Relaxed structures from a DFT study of these cases:
- an O vacancy with added N near the interface of amorphous SiO2 on monolayer MoS2
- an O vacancy near the interface of amorphous SiO2 on monolayer MoS2

They can include metastable forms and reference structures, such as a clean host or a free molecule. Learned potentials proposed many of the starting structures, and made any amorphous part.

A periodic cell (H8Mo16NO85S32Si41, charge +1, net moment 2 μB), relaxed in r2SCAN+rVV10:
183
Lattice="12.6898 0 0 0 10.9897 0 0 0 22.2049" pbc="T T T"
S 2.476 2.731 1.543
S 5.648 2.727 1.544
S 8.82 2.718 1.536
S 11.998 2.722 1.533
S 0.897 5.476 1.544
S 7.229 5.463 1.548
S 10.409 5.469 1.538
S 5.646 8.219 1.547
S 8.822 8.222 1.542
S 11.992 8.211 1.548
S 0.894 10.966 1.549
S 4.059 10.967 1.547
S 7.227 10.965 1.542
S 10.408 10.955 1.533
S 4.063 5.473 1.553
S 2.491 8.216 1.577
Mo 0.892 1.811 3.096
Mo 4.062 1.813 3.094
Mo 7.236 1.807 3.094
Mo 10.408 1.801 3.085
Mo 8.824 4.549 3.091
Mo 2.477 4.556 3.104
Mo 5.647 4.552 3.103
Mo 11.994 4.556 3.088
Mo 0.887 7.301 3.104
Mo 4.072 7.299 3.113
Mo 7.24 7.302 3.09
Mo 10.402 7.298 3.094
Mo 8.816 10.046 3.091
Mo 11.994 10.046 3.093
Mo 2.478 10.058 3.112
Mo 5.645 10.053 3.102
S 8.828 2.717 4.644
S 11.99 2.728 4.622
S 7.242 5.468 4.647
S 10.405 5.465 4.64
S 5.665 8.217 4.65
S 8.817 8.214 4.646
S 7.235 10.967 4.65
S 10.399 10.956 4.626
S 2.477 2.723 4.652
S 5.651 2.72 4.653
S 0.884 5.467 4.655
S 4.066 5.465 4.663
S 2.478 8.22 4.662
S 11.987 8.216 4.652
S 0.883 10.973 4.656
S 4.064 10.982 4.651
O 11.015 1.387 7.13
H 4.503 8.588 7.268
O 4.541 9.543 7.369
H 10.672 0.586 7.543
H 11.926 6.903 7.607
N 0.622 2.75 7.75
O 10.901 4.013 7.662
H 10.177 8.353 7.682
O 9.641 9.165 7.701
O 11.006 6.697 7.801
Si 11.6 2.6 8.031
O 7.147 9.863 7.959
Si 5.619 10.103 8.45
Si 10.778 5.306 8.645
O 5.284 0.676 8.65
Si 8.373 9.105 8.711
O 3.107 2.136 8.883
O 7.977 7.588 9.098
Si 1.544 2.352 9.163
O 9.276 5.336 9.217
O 5.512 3.142 9.442
Si 4.576 1.837 9.512
O 6.564 5.451 9.49
O 11.326 2.287 9.618
O 0.866 0.941 9.683
O 11.966 5.179 9.729
Si 7.987 6.146 9.799
O 5.519 9.309 9.848
O 8.695 9.864 10.095
O 4.007 5.107 10.25
O 1.269 3.503 10.289
Si 5.507 4.519 10.285
Si 12.1 1.101 10.422
O 1.623 6.091 10.417
O 11.152 10.78 10.374
Si 0.551 4.907 10.68
O 3.704 7.636 10.66
Si 3.114 6.199 11.03
Si 9.659 10.727 11.029
O 9.077 1.257 11.12
O 4.442 1.521 11.091
Si 4.521 8.944 11.053
O 3.448 10.133 11.28
O 8.088 6.1 11.413
O 5.842 4.381 11.87
O 12.43 1.491 11.957
O 10.537 5.992 11.984
Si 3.736 0.501 12.124
O 9.115 3.682 12.173
O 0.157 5 12.262
O 6.955 2.155 12.416
Si 8.577 2.163 12.371
Si 9.121 5.304 12.364
O 5.439 8.747 12.376
O 0.716 10.087 12.479
O 9.704 10.108 12.531
O 2.347 1.157 12.614
O 3.094 5.978 12.641
O 12.512 7.617 12.735
Si 0.821 0.679 12.852
Si 11.864 6.145 12.895
Si 6.035 3.315 13.066
O 4.739 0.083 13.329
Si 0.671 8.789 13.442
Si 5.764 9.829 13.549
O 7.282 10.35 13.51
O 9.05 1.351 13.713
O 4.632 2.798 13.701
O 2.193 8.248 13.673
Si 8.835 10.718 13.777
O 8.851 5.609 13.916
Si 2.75 6.76 14.02
O 6.852 3.928 14.334
O 0.434 0.896 14.396
O 11.392 6.001 14.441
O 1.564 6.035 14.881
O 4.112 6.85 14.907
O 0.033 9.303 14.857
O 5.528 9.11 14.964
Si 9.889 6.053 15.069
Si 4.036 2.872 15.214
O 2.795 3.874 15.217
O 9.336 10.099 15.164
O 9.315 7.488 15.534
Si 0.249 10.76 15.548
O 3.536 1.424 15.719
Si 4.792 7.976 15.845
Si 6.742 3.695 15.935
Si 1.77 4.85 15.976
O 5.167 3.447 16.236
O 9.906 5.012 16.305
Si 9.228 8.922 16.262
O 7.576 2.373 16.399
O 1.598 10.732 16.432
O 11.726 0.254 16.457
O 0.478 3.969 16.451
O 3.637 8.707 16.715
O 7.347 4.935 16.799
Si 2.642 0.864 16.943
O 5.898 7.407 16.906
O 7.84 9.15 17.096
O 10.506 8.948 17.237
O 2.402 5.486 17.336
Si 8.826 4.927 17.508
O 9.576 1.127 17.583
O 1.858 2.073 17.671
Si 11.139 0.858 17.828
Si 8.335 2.117 17.821
Si 0.581 3.073 17.828
Si 6.648 8.425 17.947
O 3.608 0.106 17.992
Si 3.832 9.495 18.119
O 11.943 2.226 18.176
O 8.929 3.545 18.341
O 9.14 6.166 18.474
O 5.423 9.356 18.527
H 6.724 0.841 18.742
O 12.639 8.516 18.738
Si 11.131 9.117 18.714
Si 2.078 5.277 18.927
O 7.317 1.568 18.952
O 0.941 4.105 19.027
O 11.257 10.72 19.003
O 2.706 8.906 19.122
O 7.381 7.835 19.265
H 3.985 4.205 19.37
O 1.516 6.62 19.601
Si 8.865 7.258 19.632
Si 1.301 8.219 19.594
O 3.429 4.896 19.738
O 10.075 8.349 19.698
O 8.825 6.591 21.107
O 0.963 8.79 21.076
H 8.118 5.961 21.274
H 1.722 8.921 21.652

A periodic cell (H8Mo16NO85S32Si41, charge +1), relaxed in r2SCAN+rVV10:
183
Lattice="12.6898 0 0 0 10.9897 0 0 0 22.2049" pbc="T T T"
S 2.481 2.714 1.585
S 5.65 2.71 1.591
S 8.823 2.703 1.581
S 12 2.707 1.573
S 7.231 5.447 1.589
S 0.902 5.458 1.586
S 4.065 5.456 1.597
S 10.41 5.452 1.579
S 2.492 8.197 1.607
S 5.646 8.204 1.587
S 8.823 8.206 1.581
S 11.996 8.195 1.591
S 0.897 10.945 1.591
S 10.409 10.942 1.575
S 4.062 10.951 1.59
S 7.229 10.951 1.584
Mo 0.895 1.797 3.136
Mo 4.063 1.797 3.141
Mo 7.239 1.792 3.139
Mo 10.412 1.786 3.13
Mo 2.479 4.537 3.148
Mo 5.649 4.537 3.146
Mo 8.826 4.534 3.134
Mo 11.998 4.54 3.13
Mo 0.895 7.286 3.142
Mo 7.241 7.286 3.129
Mo 10.402 7.282 3.132
Mo 5.647 10.037 3.143
Mo 8.818 10.031 3.132
Mo 11.994 10.029 3.137
Mo 4.07 7.284 3.154
Mo 2.481 10.033 3.15
S 2.474 2.704 4.696
S 5.654 2.706 4.696
S 8.832 2.703 4.687
S 12 2.713 4.659
S 0.888 5.453 4.695
S 4.068 5.45 4.706
S 7.243 5.455 4.69
S 10.407 5.452 4.68
S 2.48 8.201 4.704
S 5.666 8.201 4.689
S 8.818 8.197 4.683
S 11.989 8.197 4.69
S 10.398 10.942 4.666
S 0.888 10.956 4.691
S 4.066 10.96 4.691
S 7.238 10.951 4.691
O 11.068 1.403 7.093
H 4.444 8.533 7.398
O 4.526 9.491 7.398
H 10.67 0.651 7.55
O 10.841 4.015 7.649
N 0.63 2.88 7.733
H 11.938 6.938 7.709
H 10.152 8.314 7.667
O 9.611 9.124 7.663
O 11.009 6.7 7.799
O 7.134 9.86 7.948
Si 11.648 2.642 7.99
Si 5.609 10.102 8.45
O 5.267 0.678 8.6
Si 10.763 5.303 8.637
Si 8.363 9.101 8.697
O 3.11 2.162 8.821
Si 1.536 2.376 9.086
O 7.947 7.595 9.11
O 9.264 5.352 9.218
O 5.517 3.13 9.434
Si 4.558 1.837 9.471
O 6.553 5.449 9.489
O 11.349 2.297 9.575
O 0.895 0.957 9.658
O 11.957 5.18 9.714
Si 7.973 6.151 9.805
O 5.527 9.351 9.872
O 8.716 9.876 10.061
O 3.998 5.083 10.241
O 1.277 3.499 10.267
Si 5.502 4.505 10.277
O 11.168 10.797 10.341
Si 12.126 1.117 10.38
O 1.622 6.095 10.392
Si 0.554 4.9 10.649
O 3.734 7.617 10.617
O 4.41 1.494 11.044
Si 3.113 6.193 11.004
Si 9.679 10.739 10.997
O 9.082 1.264 11.096
Si 4.519 8.933 11.053
O 3.425 10.1 11.291
O 8.077 6.102 11.419
O 12.436 1.498 11.926
O 5.84 4.375 11.862
O 10.533 5.987 11.973
Si 3.725 0.486 12.1
O 9.105 3.682 12.162
O 0.162 5 12.235
Si 8.574 2.159 12.349
O 6.95 2.145 12.395
Si 9.117 5.302 12.359
O 5.426 8.726 12.381
O 0.703 10.088 12.462
O 9.715 10.112 12.498
O 2.348 1.145 12.616
O 3.092 5.992 12.619
O 12.509 7.615 12.718
Si 0.814 0.682 12.829
Si 11.868 6.138 12.872
Si 6.038 3.308 13.054
O 4.757 0.091 13.292
Si 0.663 8.791 13.424
Si 5.765 9.828 13.533
O 7.291 10.325 13.49
O 9.045 1.344 13.69
O 4.634 2.805 13.696
O 2.186 8.253 13.662
Si 8.843 10.709 13.747
O 8.86 5.6 13.915
Si 2.751 6.767 14.001
O 6.867 3.913 14.32
O 0.415 0.9 14.372
O 11.405 5.991 14.423
O 0.026 9.305 14.841
O 1.572 6.034 14.869
O 4.115 6.858 14.885
O 5.512 9.135 14.96
Si 9.907 6.048 15.058
O 9.354 10.094 15.135
Si 4.051 2.876 15.213
O 2.82 3.888 15.243
O 9.336 7.484 15.525
Si 0.248 10.764 15.524
O 3.546 1.427 15.71
Si 4.793 7.981 15.829
Si 6.766 3.684 15.922
Si 1.777 4.864 15.976
O 5.193 3.435 16.233
Si 9.242 8.924 16.239
O 9.93 5.014 16.301
O 7.604 2.364 16.387
O 0.491 3.971 16.45
O 1.606 10.735 16.399
O 11.738 0.26 16.452
O 3.633 8.688 16.714
O 7.369 4.925 16.785
Si 2.647 0.86 16.925
O 5.909 7.411 16.88
O 7.851 9.155 17.07
O 10.519 8.957 17.221
O 2.382 5.521 17.341
Si 8.847 4.921 17.499
O 9.588 1.111 17.598
O 1.862 2.063 17.666
Si 11.156 0.855 17.826
Si 8.351 2.111 17.815
Si 0.593 3.072 17.822
Si 6.659 8.43 17.921
O 3.608 0.098 17.977
Si 3.833 9.488 18.109
O 11.953 2.227 18.177
O 8.951 3.538 18.331
O 9.152 6.155 18.475
O 5.427 9.35 18.509
H 6.719 0.857 18.725
O 12.669 8.519 18.721
Si 11.154 9.109 18.692
O 7.322 1.574 18.941
Si 2.08 5.283 18.931
O 0.954 4.1 19.027
O 11.292 10.712 19
O 2.698 8.917 19.117
O 7.4 7.844 19.238
H 4.022 4.252 19.306
O 1.513 6.61 19.642
Si 8.878 7.262 19.617
Si 1.315 8.206 19.608
O 3.444 4.9 19.717
O 10.1 8.342 19.68
O 8.826 6.615 21.103
O 1.027 8.691 21.137
H 8.11 5.996 21.272
H 1.037 9.64 21.293

A periodic cell (H8Mo16NO85S32Si41, net moment 1 μB), relaxed in r2SCAN+rVV10:
183
Lattice="12.6898 0 0 0 10.9897 0 0 0 22.2049" pbc="T T T"
S 0.803 0.004 1.523
S 3.968 0.003 1.52
S 7.142 0 1.517
S 8.731 2.749 1.507
S 2.384 2.758 1.517
S 5.559 2.751 1.513
S 11.909 2.756 1.512
S 0.802 5.503 1.524
S 3.969 5.497 1.523
S 7.143 5.493 1.516
S 10.326 5.499 1.519
S 5.557 8.246 1.521
S 11.899 8.239 1.527
S 8.735 8.256 1.52
S 10.317 10.984 1.515
S 2.396 8.244 1.557
Mo 0.803 1.837 3.075
Mo 3.973 1.839 3.068
Mo 7.146 1.834 3.069
Mo 10.317 1.836 3.059
Mo 2.387 4.583 3.083
Mo 5.558 4.579 3.074
Mo 8.736 4.578 3.067
Mo 11.904 4.586 3.076
Mo 0.796 7.328 3.088
Mo 3.981 7.322 3.087
Mo 7.152 7.329 3.067
Mo 10.313 7.33 3.079
Mo 2.388 10.087 3.09
Mo 5.557 10.082 3.078
Mo 8.724 10.075 3.079
Mo 11.909 10.074 3.076
S 0.797 0.011 4.642
S 3.974 0.02 4.633
S 7.14 0.009 4.634
S 10.315 0 4.611
S 2.39 2.748 4.633
S 5.56 2.748 4.63
S 8.734 2.748 4.625
S 11.901 2.753 4.615
S 0.796 5.496 4.644
S 3.977 5.49 4.641
S 7.15 5.495 4.625
S 10.311 5.495 4.629
S 2.39 8.247 4.643
S 5.573 8.24 4.624
S 8.722 8.24 4.631
S 11.898 8.245 4.641
H 10.932 1.041 6.526
H 4.774 8.705 6.954
H 11.872 6.786 7.324
O 4.572 9.537 7.391
O 10.94 1.282 7.457
H 10.17 8.233 7.644
O 9.621 9.037 7.631
O 10.916 4.005 7.71
N 0.625 2.72 7.768
O 11.018 6.675 7.754
O 7.177 9.861 7.959
Si 11.61 2.593 8.097
Si 5.654 10.107 8.45
O 5.301 0.677 8.655
Si 10.812 5.323 8.651
Si 8.409 9.088 8.684
O 3.138 2.159 8.891
Si 1.573 2.368 9.173
O 7.949 7.605 9.157
O 9.325 5.386 9.26
Si 4.599 1.834 9.518
O 5.551 3.129 9.47
O 6.606 5.431 9.517
O 0.921 0.967 9.743
O 11.395 2.355 9.712
O 12.007 5.233 9.734
Si 8.011 6.16 9.831
O 5.562 9.358 9.878
O 8.786 9.864 10.047
O 1.319 3.544 10.282
Si 5.543 4.506 10.305
O 4.041 5.092 10.273
O 1.669 6.123 10.439
O 11.223 10.804 10.434
Si 12.15 1.134 10.469
Si 0.591 4.938 10.675
O 3.782 7.624 10.674
Si 3.162 6.201 11.042
Si 9.708 10.729 11.009
O 9.098 1.25 11.116
O 4.46 1.506 11.097
Si 4.572 8.947 11.065
O 3.474 10.11 11.321
O 8.107 6.099 11.448
O 5.872 4.37 11.894
O 12.484 1.513 12.013
O 10.563 5.988 12.004
Si 3.771 0.489 12.14
O 9.142 3.675 12.181
O 0.195 5.015 12.262
O 6.988 2.141 12.432
Si 8.612 2.152 12.369
Si 9.149 5.295 12.379
O 5.487 8.743 12.392
O 0.753 10.091 12.515
O 9.719 10.094 12.513
O 2.396 1.15 12.657
O 3.137 5.979 12.657
O 12.533 7.623 12.759
Si 0.868 0.683 12.89
Si 11.896 6.144 12.903
Si 6.07 3.3 13.082
O 4.785 0.082 13.342
Si 0.702 8.787 13.466
O 7.319 10.347 13.538
Si 5.804 9.826 13.563
O 9.096 1.341 13.71
O 4.669 2.783 13.721
O 2.221 8.238 13.698
Si 8.878 10.707 13.769
O 8.889 5.587 13.937
Si 2.787 6.752 14.035
O 0.491 0.891 14.439
O 6.887 3.911 14.352
O 11.432 5.987 14.453
O 1.607 6.018 14.9
O 4.147 6.844 14.925
O 0.07 9.295 14.887
O 5.56 9.108 14.979
Si 9.93 6.037 15.081
Si 4.073 2.853 15.232
O 2.834 3.855 15.236
O 9.392 10.085 15.153
O 9.358 7.475 15.543
Si 0.29 10.749 15.579
O 3.569 1.406 15.738
Si 4.83 7.972 15.86
Si 6.78 3.677 15.952
Si 1.812 4.835 15.995
O 5.206 3.424 16.255
O 9.946 4.997 16.318
Si 9.272 8.916 16.259
O 7.617 2.357 16.417
O 11.762 0.251 16.478
O 0.518 3.955 16.47
O 1.634 10.715 16.473
O 3.677 8.701 16.734
O 7.385 4.919 16.811
O 5.941 7.401 16.914
Si 2.681 0.851 16.969
O 7.879 9.15 17.085
O 10.544 8.948 17.238
O 2.446 5.466 17.355
Si 8.865 4.915 17.521
O 9.614 1.114 17.608
O 1.898 2.064 17.693
Si 8.374 2.106 17.842
Si 0.62 3.063 17.849
Si 11.177 0.846 17.853
Si 6.696 8.424 17.95
O 3.654 0.099 18.015
Si 3.876 9.487 18.14
O 11.981 2.217 18.197
O 8.969 3.534 18.354
O 9.178 6.161 18.474
O 5.471 9.352 18.532
O 0.007 8.515 18.695
Si 11.183 9.101 18.712
H 6.776 0.819 18.781
Si 2.119 5.266 18.948
O 7.352 1.564 18.971
O 0.979 4.095 19.045
O 11.3 10.703 19.019
O 2.749 8.897 19.136
O 7.436 7.842 19.264
H 3.969 4.125 19.48
O 1.558 6.617 19.6
Si 8.91 7.248 19.642
Si 1.335 8.216 19.594
O 10.137 8.321 19.693
O 3.463 4.889 19.766
O 0.937 8.791 21.048
O 8.864 6.582 21.108
H 8.085 6.081 21.367
H 1.601 8.739 21.746

A periodic cell (H8Mo16NO85S32Si41, charge -1), relaxed in r2SCAN+rVV10:
183
Lattice="12.6898 0 0 0 10.9897 0 0 0 22.2049" pbc="T T T"
S 0.741 0.005 1.585
S 3.905 0.004 1.579
S 7.081 0.002 1.572
S 5.498 2.749 1.574
S 8.675 2.743 1.567
S 11.851 2.749 1.57
S 2.323 2.756 1.579
S 0.746 5.499 1.582
S 3.908 5.493 1.583
S 7.086 5.489 1.569
S 10.267 5.493 1.573
S 2.334 8.244 1.613
S 5.496 8.244 1.576
S 11.842 8.239 1.583
S 8.677 8.251 1.572
S 10.261 10.984 1.569
Mo 0.743 1.838 3.139
Mo 3.911 1.839 3.129
Mo 7.088 1.834 3.128
Mo 10.261 1.83 3.123
Mo 2.327 4.578 3.145
Mo 5.499 4.578 3.131
Mo 8.678 4.573 3.124
Mo 11.846 4.58 3.129
Mo 0.736 7.324 3.144
Mo 3.92 7.319 3.141
Mo 7.095 7.325 3.119
Mo 10.255 7.325 3.131
Mo 2.326 10.086 3.148
Mo 5.496 10.08 3.132
Mo 8.669 10.072 3.126
Mo 11.844 10.074 3.134
S 0.733 0.011 4.705
S 3.914 0.018 4.691
S 7.085 0.005 4.687
S 2.326 2.746 4.704
S 5.502 2.748 4.689
S 8.68 2.744 4.687
S 11.842 2.754 4.674
S 0.733 5.491 4.704
S 3.919 5.489 4.699
S 7.094 5.493 4.68
S 10.253 5.49 4.683
S 2.329 8.245 4.7
S 5.516 8.236 4.674
S 8.666 8.239 4.684
S 11.836 8.242 4.696
S 10.248 10.986 4.673
H 4.794 8.695 6.986
O 10.796 1.477 7.167
H 11.844 6.738 7.302
H 10.935 0.551 7.383
O 4.601 9.543 7.395
N 0.636 2.714 7.683
O 10.866 3.987 7.658
H 10.205 8.257 7.684
O 9.684 9.084 7.692
O 11.007 6.663 7.772
Si 11.702 2.598 7.966
O 7.202 9.868 7.981
Si 5.673 10.117 8.462
Si 10.808 5.265 8.622
O 5.318 0.68 8.675
Si 8.433 9.096 8.71
O 3.133 2.16 8.822
Si 1.524 2.369 9.02
O 7.982 7.602 9.139
O 9.324 5.362 9.262
O 5.539 3.139 9.435
Si 4.56 1.855 9.479
O 6.608 5.444 9.489
O 11.401 2.295 9.601
O 11.984 5.184 9.728
O 0.976 0.957 9.766
Si 8.025 6.151 9.81
O 5.568 9.341 9.878
O 8.787 9.86 10.084
O 4.048 5.128 10.227
O 1.345 3.489 10.275
Si 5.535 4.517 10.261
Si 12.187 1.142 10.404
O 1.644 6.095 10.405
O 11.244 10.796 10.396
Si 0.596 4.863 10.623
O 3.726 7.647 10.654
Si 3.133 6.202 10.996
Si 4.545 8.951 11.046
Si 9.748 10.738 11.004
O 9.12 1.252 11.111
O 4.433 1.545 11.072
O 3.469 10.132 11.291
O 8.099 6.099 11.434
O 5.861 4.38 11.855
O 12.446 1.511 11.98
O 10.562 6.002 11.979
Si 3.756 0.516 12.104
O 9.148 3.681 12.174
O 0.197 4.991 12.227
Si 8.617 2.158 12.347
O 6.992 2.15 12.395
Si 9.153 5.303 12.353
O 5.447 8.736 12.385
O 0.748 10.094 12.482
O 9.757 10.114 12.517
O 3.132 5.981 12.618
O 2.387 1.148 12.668
O 12.549 7.614 12.721
Si 0.845 0.695 12.839
Si 11.914 6.129 12.852
Si 6.07 3.311 13.035
O 4.794 0.105 13.296
Si 0.702 8.789 13.423
Si 5.792 9.837 13.529
O 7.322 10.324 13.501
O 9.071 1.349 13.703
O 4.677 2.794 13.694
O 2.223 8.247 13.671
Si 8.875 10.713 13.747
O 8.899 5.595 13.917
Si 2.789 6.758 13.99
O 6.888 3.93 14.306
O 0.456 0.894 14.395
O 11.45 5.988 14.413
O 0.066 9.289 14.85
O 1.618 6.022 14.87
O 4.151 6.854 14.884
Si 9.954 6.048 15.044
O 5.539 9.141 14.961
O 9.377 10.1 15.144
Si 4.088 2.861 15.203
O 2.838 3.85 15.218
O 9.379 7.485 15.514
Si 0.291 10.748 15.53
O 3.604 1.412 15.722
Si 4.822 7.982 15.822
Si 6.792 3.697 15.904
Si 1.817 4.84 15.961
O 5.22 3.446 16.222
Si 9.274 8.921 16.236
O 9.971 5.018 16.295
O 7.629 2.375 16.368
O 0.522 3.962 16.441
O 1.652 10.715 16.402
O 11.784 0.236 16.466
O 3.665 8.684 16.716
O 7.403 4.935 16.767
Si 2.688 0.845 16.925
O 5.938 7.406 16.873
O 7.881 9.142 17.068
O 10.544 8.955 17.221
O 2.448 5.47 17.324
Si 8.88 4.929 17.485
O 9.622 1.124 17.558
O 1.895 2.052 17.65
Si 11.182 0.848 17.822
Si 8.384 2.117 17.791
Si 0.626 3.06 17.811
Si 6.688 8.418 17.919
O 3.643 0.089 17.986
Si 3.865 9.477 18.116
O 11.984 2.221 18.165
O 8.979 3.542 18.312
O 9.182 6.164 18.456
O 5.462 9.344 18.505
H 6.789 0.822 18.724
O -0.001 8.531 18.696
Si 11.172 9.111 18.698
O 7.359 1.572 18.916
Si 2.121 5.267 18.915
O 0.994 4.085 19.013
O 11.283 10.715 19.001
O 2.74 8.894 19.12
O 7.42 7.828 19.237
H 3.976 4.138 19.459
O 1.545 6.612 19.566
Si 8.899 7.249 19.624
Si 1.328 8.212 19.588
O 3.468 4.905 19.734
O 10.12 8.33 19.671
O 0.939 8.764 21.05
O 8.858 6.59 21.091
H 8.065 6.138 21.394
H 1.568 8.656 21.775

A periodic cell (H8Mo16NO85S32Si41, net moment 1 μB), relaxed in r2SCAN+rVV10:
183
Lattice="12.6898 0 0 0 10.9897 0 0 0 22.2049" pbc="T T T"
S 0.765 0 1.501
S 3.935 0 1.491
S 5.53 2.749 1.49
S 8.703 2.743 1.49
S 11.874 2.747 1.489
S 2.351 2.755 1.491
S 0.772 5.5 1.499
S 3.939 5.493 1.5
S 7.114 5.489 1.498
S 10.293 5.493 1.498
S 2.364 8.239 1.532
S 5.528 8.24 1.499
S 8.705 8.249 1.5
S 11.866 8.236 1.507
S 7.11 10.988 1.492
S 10.287 10.981 1.492
Mo 3.941 1.836 3.041
Mo 7.115 1.831 3.048
Mo 10.287 1.827 3.046
Mo 8.706 4.572 3.05
Mo 11.874 4.58 3.049
Mo 7.123 7.324 3.048
Mo 0.771 1.833 3.051
Mo 2.356 4.579 3.058
Mo 5.527 4.575 3.052
Mo 0.764 7.323 3.065
Mo 3.948 7.317 3.062
Mo 10.283 7.323 3.058
Mo 2.354 10.084 3.062
Mo 5.524 10.079 3.051
Mo 8.695 10.071 3.051
Mo 11.871 10.072 3.058
S 0.764 0.008 4.618
S 3.94 0.019 4.602
S 7.109 0.003 4.609
S 2.359 2.744 4.607
S 5.527 2.744 4.606
S 8.704 2.74 4.608
S 11.872 2.752 4.59
S 0.764 5.49 4.62
S 3.945 5.487 4.617
S 7.119 5.489 4.605
S 10.284 5.487 4.607
S 2.358 8.245 4.618
S 5.539 8.238 4.598
S 8.696 8.24 4.614
S 11.866 8.24 4.62
S 10.274 10.983 4.596
H 4.836 8.862 6.788
O 11.092 1.321 7.133
H 11.713 6.66 7.154
O 4.617 9.637 7.317
H 10.739 0.51 7.517
O 10.898 3.951 7.671
H 10.243 8.369 7.71
N 0.65 2.746 7.776
O 10.963 6.631 7.758
O 9.719 9.186 7.774
Si 11.631 2.552 8.028
O 7.206 9.862 7.996
Si 5.666 10.102 8.449
Si 10.779 5.258 8.63
Si 8.425 9.096 8.742
O 5.345 0.661 8.766
O 3.132 2.102 8.92
O 8.032 7.571 9.101
Si 1.565 2.322 9.179
O 9.296 5.298 9.258
O 5.519 3.155 9.464
O 6.579 5.458 9.505
Si 4.601 1.839 9.56
O 11.348 2.247 9.621
O 0.897 0.912 9.718
O 11.964 5.145 9.726
Si 8.013 6.134 9.806
O 5.51 9.239 9.806
O 8.712 9.831 10.151
O 1.283 3.48 10.303
Si 5.517 4.534 10.299
O 4.024 5.136 10.267
Si 12.123 1.074 10.434
O 1.619 6.07 10.428
O 11.177 10.751 10.408
Si 0.549 4.881 10.674
O 3.651 7.659 10.725
Si 3.102 6.198 11.048
Si 4.528 8.947 11.036
O 9.101 1.241 11.142
Si 9.685 10.709 11.059
O 4.457 1.574 11.152
O 3.494 10.172 11.262
O 8.097 6.097 11.425
O 5.848 4.386 11.888
O 12.445 1.474 11.973
O 10.546 5.999 11.988
Si 3.76 0.515 12.148
O 9.136 3.677 12.178
O 0.154 4.978 12.261
O 6.972 2.156 12.416
Si 8.595 2.16 12.378
Si 9.135 5.301 12.364
O 5.463 8.759 12.353
O 0.745 10.072 12.496
O 2.363 1.147 12.649
O 9.736 10.108 12.57
O 3.08 5.951 12.66
O 12.54 7.601 12.741
Si 0.837 0.666 12.867
Si 11.878 6.134 12.893
Si 6.046 3.31 13.072
O 4.751 0.07 13.355
Si 0.691 8.774 13.456
Si 5.784 9.818 13.543
O 7.298 10.354 13.509
O 9.058 1.357 13.731
O 4.649 2.788 13.719
O 2.21 8.231 13.701
Si 8.847 10.723 13.796
O 8.865 5.598 13.919
Si 2.76 6.738 14.038
O 6.867 3.914 14.343
O 0.437 0.88 14.409
O 11.406 5.997 14.441
O 1.579 6.02 14.914
O 4.13 6.825 14.913
O 5.566 9.071 14.947
O 0.042 9.286 14.867
Si 9.903 6.049 15.067
Si 4.054 2.858 15.232
O 2.815 3.861 15.24
O 9.33 10.106 15.19
O 9.325 7.487 15.524
Si 0.257 10.743 15.559
O 3.55 1.41 15.733
Si 4.816 7.957 15.841
Si 6.763 3.678 15.944
Si 1.788 4.833 16.005
O 5.189 3.427 16.251
O 9.923 5.008 16.301
Si 9.23 8.912 16.27
O 7.601 2.359 16.407
O 1.611 10.717 16.438
O 11.735 0.237 16.469
O 0.495 3.949 16.472
O 3.664 8.707 16.697
O 7.366 4.921 16.801
O 5.911 7.384 16.911
Si 2.655 0.845 16.955
O 7.843 9.131 17.105
O 10.51 8.937 17.238
O 2.419 5.46 17.368
Si 8.847 4.921 17.508
O 9.589 1.108 17.602
O 1.872 2.052 17.686
Si 11.152 0.834 17.845
Si 8.357 2.11 17.834
Si 0.595 3.051 17.848
O 3.62 0.084 18.001
Si 6.656 8.401 17.96
Si 3.842 9.472 18.118
O 11.957 2.203 18.188
O 8.961 3.538 18.337
O 9.156 6.169 18.457
O 5.429 9.329 18.534
O 12.656 8.494 18.688
Si 11.147 9.09 18.713
H 6.77 0.824 18.794
O 7.333 1.584 18.967
O 0.953 4.077 19.049
Si 2.087 5.255 18.961
O 11.274 10.693 19.012
O 2.708 8.868 19.096
O 7.392 7.815 19.275
H 3.925 4.105 19.524
O 1.516 6.603 19.611
Si 8.877 7.236 19.642
Si 1.298 8.202 19.584
O 10.095 8.32 19.694
O 3.428 4.883 19.784
O 0.912 8.803 21.029
O 8.844 6.551 21.097
H 8.057 6.073 21.375
H 1.566 8.736 21.736
